Simulation summary

crystal	space group	method	result
MnP-type molybdenum monoarsenide	Pnma, orthorhombic	PBE	volume 16.4 Å³/atom
Sn2PdNb4Si	I4/mcm, tetragonal	r2SCAN	root-mean-square Fermi velocity 2.14 10⁵ m/s
Sc2AsCl2	P-3m1, trigonal	r2SCAN+rVV10	density 3.55 g/cm³; energy above competing phases -40 meV/atom; cohesive energy 4.89 eV/atom; states at Fermi level 0.31 per eV per atom
Pb2BaF6	I4/mmm, tetragonal	r2SCAN	net moment 0.00 μB/atom